Computed values

Task: estimate the HSE06 hybrid DFT result for TaNbRuCu (P2/m).
Answer: lowest Γ-point phonon frequency excluding acoustic modes (imaginary reported as negative) 111.4 cm^-1

Task: estimate the GGA-PBEsol result for purple plague (AuAl$_2$) (#225) (biaxially strained by -1% in the (111) plane).
Answer: lowest Γ-point phonon frequency excluding acoustic modes (imaginary reported as negative) 232.4 cm^-1